First-principles data

TM run on Cd₃Mg₃S₂Se₄ (P3̄m1, #164) finished: computed band gap = 0.9 eV